We ran BLYP on TaZnAl2 [P4/mmm] and found that its density of states within about 0.2 eV of the Fermi level is 0.485 states/eV per atom, its mean Fermi velocity is 5.740 10⁵ m/s, its shear modulus (Hill average) is 56.77 GPa, its Young's modulus (Hill average) is 145.6 GPa, its energy relative to the I4/mmm structure is 39.22 meV/atom and its Poisson's ratio (Hill average) is 0.282.
When RhPt₃Nb₄ [Pmmm, no. 47] is calculated with HSE06, the density of states within about 0.2 eV of the Fermi level is 0.501 states/eV per atom.
We ran r2SCAN on MoVTi₃C₅ [Cm, no. 8] and found that its density of states within about 0.2 eV of the Fermi level is 0.311 states/eV per atom.
We ran HSE12s on SrScS2 [R-3m] (on the lattice of CaScS2) and found that its density of states within about 0.2 eV of the Fermi level is 0.323 states/eV per atom, its mean Fermi velocity is 6.643 10⁵ m/s, its shear modulus (Hill average) is 62.82 GPa, its Young's modulus (Hill average) is 158.5 GPa, its elastic constant C11 is 183.5 GPa and its elastic constant C12 is 56.75 GPa.
When Ga₃Ag₂Sr [P6/mmm, no. 191] is calculated with WC, the density of states within about 0.2 eV of the Fermi level is 0.294 states/eV per atom.
We ran vdW-DF-C09 on Pt₂Nb₃ [P6₃/mmc, no. 194] (constrained to the Mo₃Pt₂ lattice) and found that its density of states within about 0.2 eV of the Fermi level is 0.802 states/eV per atom.
When Zn₂Ni₅Cu [I4/mmm, no. 139] is calculated with r2SCAN+rVV10, the density of states within about 0.2 eV of the Fermi level is 0.771 states/eV per atom, the spin polarisation near the Fermi level is -57.10 % and the largest spin moment on one atom is 0.518 μB.
We ran BLYP on AuSrGe₂ [Cmcm, no. 63] ((001) in-plane biaxial strain of +1%) and found that its density of states within about 0.2 eV of the Fermi level is 0.371 states/eV per atom.
We ran rev-vdW-DF2 on GeSi2C2 [R3m] (on the lattice of SnSi2C2) and found that its density of states within about 0.2 eV of the Fermi level is 0.126 states/eV per atom.
We ran r2SCAN on NbZrHfSb [I4/mmm, no. 139] and found that its density of states within about 0.2 eV of the Fermi level is 0.563 states/eV per atom.
We ran r2SCAN+D3(BJ) on Sb₂STe₂ [Imm2, no. 44] (constrained to the Ga₂STe₂ lattice) and found that its density of states within about 0.2 eV of the Fermi level is 0.418 states/eV per atom.
We ran MS0 on RuZr₃Hf₃Sb₂ [P6̄2m, no. 189] and found that its density of states within about 0.2 eV of the Fermi level is 0.877 states/eV per atom.